| Crystal | System | Theory | vdW surface coverage fraction | Diameter of the largest pinhole in the layer [Å] | Mean h$_{top}$ of the molecules, measured from the surface [Å] |
|---|---|---|---|---|---|
| bare Ru(0001) | inhibitor layer of benzenethiol (bound by PhSH → C6H5S* + ½ H2), 1.57 nm² cell, 0.6 molecules per nm² | r2SCAN+rVV10 | 0.26 | 8.1 | 2.6 |
| bare Ta(110) | inhibitor layer of aniline (bound by aniline → C6H6N* + ½ H2), 1.23 nm² cell, 0.8 molecules per nm² | r2SCAN+rVV10 | 0.31 | 6.6 | 3.1 |
| clean W(110) | inhibitor layer of 1,2-ethanedithiol (bound by ethanedithiol → C2H5S2* + ½ H2), 1.48 nm² periodic slab, molecular surface concentration 0.7 nm⁻² | r2SCAN+rVV10 | 0.19 | 9.1 | 4.3 |